Computed values

When YCoNiB2 in I-4m2 is calculated with r²SCAN, the average interband ε₂ between 800 and 2500 nm is 26.

When CoBe5 in F-43m is calculated with r²SCAN, the V/N is 8.0 A^3/atom.

When Y2Ru3PtSi4 in P-4m2 is calculated with r²SCAN, the Y 4d contribution to N(E_F) in states per eV per Y atom is 0.46, the Ru 4d contribution to N(E_F) in states per eV per Ru atom is 0.47, the Pt 5d contribution to N(E_F) in states per eV per Pt atom is 0.11 and the Si 3p contribution to N(E_F) in states per eV per Si atom is 0.15.

We ran r²SCAN on CrPtGa in Cm and found that its N(E_F) with SOC is 0.32 per eV per atom.